Calculated properties

According to SevenNet-l3i5 (machine-learned potential), Ti4Si3Ge in P2/m (remark: doubtful) has a lowest optical phonon frequency at Γ (imaginary shown as negative) of 65.53 cm-1. According to GFN1-xTB (tight binding), a sheet of TiS2 has a lowest optical phonon frequency at Γ (imaginary shown as negative) of 196.3 cm-1. According to LDA, strontium tin oxide (SrSn2O3) in P4/nmm, no. 129 has a lowest optical phonon frequency at Γ (imaginary shown as negative) of 24.74 cm-1. At the Stillinger-Weber (force field) level, HgZnSSe in R3m shows a lowest optical phonon frequency at Γ (imaginary shown as negative) of 68.92 cm-1. According to LDA, GeZrO4 in Cmmm, no. 65 has a lowest optical phonon frequency at Γ (imaginary shown as negative) of 120.2 cm-1. According to r2SCAN, In2AlAs2Sb in P3m1 (-2.4% biaxial strain in the (0001) plane, other dimensions held) has a lowest optical phonon frequency at Γ (imaginary shown as negative) of 31.74 cm-1. According to PBEsol, niccolite (nickel arsenide) (-1% biaxial strain in the (0001) plane) has a lowest optical phonon frequency at Γ (imaginary shown as negative) of 130.8 cm-1. At the PBEsol level, potassium bismuth hafnium oxide (KBiHf2O6) in I-42m, no. 121 shows a lowest optical phonon frequency at Γ (imaginary shown as negative) of -147.1 cm-1, an average high-frequency dielectric constant of 5.868, a n∞ (orientational average) of 2.422 and a ne − no of 0.021.